First-principles data

- fcc Cu(111) / melt-quenched TiN (≈ 15 Å) / fcc Cu(111) trilayer, most stable of 3 small samples, bottom-up order, parallel close-packed rows, the two leads twinned: RPBE (remark: the same calculation in r2SCAN missed its lab check; a learned potential made the glass; the film is partly ordered) rigid work of separation at the weakest rigid cut 1.78 J/m², relaxed work of separation at the weakest rigid cut 1.28 J/m², unrelaxed separation work between the underlying Cu and the TiN 1.78 J/m², rigid work of separation between the TiN and the upper Cu 1.91 J/m²
- RuO4 adsorbed on TiN(111), with a full layer of O in the places of the next N, and H on one O in three, coverage 1.08 per nm², intact: rev-vdW-DF2 (remark: not checked against measurements; partly dissociated, with a bond stretched by over 18%; an idealized termination; a bond of the surface opens) adsorption energy E_ads (negative = exothermic) -3.03 eV
- gas-phase dissociative electron attachment e⁻ + Ta(NtBu)Cl3 → TaCl3⁻ + NtBu: B2GP-PLYP-D3(BJ)//ωB97X-D3(BJ) (remark: not checked against measurements; a ground state's spin is unsure) 0 K thermochemical limit for the reaction 5.41 eV
- amorphous CaMgSi2O6, reaction Ca-O + H2O → Ca-OH + H-O of one molecule with one Ca-O bond, at one 2.27 Å bond picked as typical, with the attacked Ca bonded to 6 O, and the leaving O to 1 Si and 2 Ca at angles of 117° and 135° to the bond: r2SCAN on r2SCAN+rVV10 geometries (remark: barely checked against measurements; a learned potential made the glass; other bonds change too; probably about 0.2 eV too low, to judge by coupled cluster on molecules; the search is unsure in glasses with a metal; includes the molecule's move from another atom, where it may react more easily; the attacked bond doesn't fully break) ΔE‡ relative to the molecule's lowest minimum beside the bond 1.94 eV
- amorphous mixed oxide of indium, gallium and zinc in the atomic proportions 1:1:4, O atom (bonded to 1 In and 3 Zn; 3.64 Å from the defect) at interstitial H (charge +1; as a hydroxyl; nearest metals Zn at 2.3 Å, Ga at 2.4 Å, Ga at 2.7 Å, Zn at 2.8 Å and Zn at 3.2 Å): LAK on r2SCAN geometries (remark: such values missed their lab check; a learned potential made the glass; includes a lasting rearrangement of the glass) ¹⁷O quadrupole coupling constant (C_Q) 2.13 MHz
- InAs (F-43m, #216), substitutional Tl on the In site at the (111) intrinsic stacking fault, charge state 0: r2SCAN (VASP) Bader charge of Tl at the site nearest the fault plane 0.4 e, d_min(Tl–As) at the site closest to the fault plane 2.699 Å, Tl off-site displacement (site nearest the fault plane) 0.01 Å, Q_Bader(Tl), far from the fault 0.4 e, d_min(Tl–As) far from the fault 2.697 Å, off-center displacement of Tl far from the fault 0.00 Å
- monoclinic (P21/c) Hf0.5Zr0.5O2 with Sc on 12.5% of the cation sites and Nb on 12.5% of the cation sites, stress-free, one quasi-random Hf12Zr12Sc4Nb4O64 cell: r2SCAN+rVV10 (remark: not checked against measurements) one third of the trace of the optical dielectric tensor 4.93
- tetragonal P4mm PbZr0.5Ti0.5O3(001) ferroelectric capacitor with Pt(001) electrodes under short-circuit boundary conditions, 17 cation planes thick, ending in PbO, ordered alloy, fcc Pt strained to fit the film, abrupt single-domain model: TASK on r2SCAN+rVV10 geometries (remark: the same calculation in HSE06 missed its lab check) electron barrier height for polarization directed away from the interface 2.31 eV, electron barrier Φe at the interface with positive bound polarization charge 1.76 eV, hole Schottky barrier height with polarization pointing away from the interface 1.10 eV, hole barrier height for polarization directed toward the interface 1.65 eV
- substitutional N at the O site in a-InGaZnO with In:Ga:Zn = 10:1:1, at the oxygen site whose three bonds to indium measured 2.09, 2.15 and 2.18 Å before defect formation: HSE06 (remark: a learned potential made the glass; not checked against measurements, and a related check on crystals missed; one site in one model) (+/−) level relative to the valence band maximum 1.67 eV
- the gas-phase reaction Al(OiPr)3 → Al(OiPr)2 + OiPr: PBE0-D3(BJ) initial-state Al-O bond length for the ligand that is lost 1.684 Å, cumulative Wiberg-Mayer bond order of the leaving ligand to the remaining fragment 0.80, reciprocal of the compliance constant of the bond that breaks 405 N/m, sum of Bader atomic charges over the leaving ligand in the reactant -0.84 e, unrelaxed electronic dissociation energy 478 kJ/mol
- In-doped SrTiO3 perovskite with 1 In on Ti sites and 1 interstitial hydrogen per 4 f.u., minimum-energy configuration among those sampled, fully optimized, P1 symmetry, a ≤ b ≤ c in pseudocubic notation: PBEsol on r2SCAN+rVV10 geometries (remark: not checked against measurements) average Born effective charge of H along the a axis 1.51 e, average Born dynamical charge of H along b 0.24 e, ⟨Z*cc⟩ of H 0.29 e
- gaseous trimethylarsine (AsMe3), C atom (bonded to 3 H and As; one of 3 alike), one molecule in free space: r2SCAN on r2SCAN+rVV10 geometries ground-state partial charge on C from Bader analysis -0.31 e, q_Bader(C) with the core hole (hole charge included) -1.16 e
- Si(111) with one F on each top Si atom, etch step (*Si)3Si• + CH3Cl(g) → (*Si)3SiCl + CH3(g) (the dangling bond taking Cl from CH3Cl), 1.15 nm² slab cell: HSE06-D3(BJ)//r2SCAN+rVV10 (remark: this method missed its lab check on barriers; semilocal DFT tends to lower or remove radicals' barriers) ΔE‡ relative to the adsorbed state 0.40 eV, ETS − E_separated reactants 0.05 eV, reverse reaction barrier with the products still adsorbed 0.56 eV, largest cumulative energy rise from any state to a later one on the reaction and desorption pathway 0.40 eV
- gaseous HfCl3(NEtMe)⁺, doublet, cation of: trichloro(ethylmethylamido)hafnium: ωB97X-D3(BJ) vibrational zero-point energy 3.072 eV
- gas-phase dissociative electron attachment e⁻ + Si(SiMe3)Cl3 → Si(SiMe3)Cl2 + Cl⁻: PBE0-D3(BJ)//ωB97X-D3(BJ) (remark: not checked against measurements) 0 K thermochemical limit for the reaction 1.00 eV
- substitutional N at the O site in a-InGaZnO with In:Ga:Zn = 1:1:2, O site coordinated by two Zn (1.98, 2.13 Å) and two In (2.11, 2.21 Å) in the pristine host: HSE06 (relaxed in HSE06) (remark: a learned potential made the glass; not checked against measurements, and a related check on crystals missed; one site in one model) reaction energy Er for occupying the vacant O site from ½N2 (charge state going from +2 to -1, electron chemical potential at the CBM, negative if downhill) -0.70 eV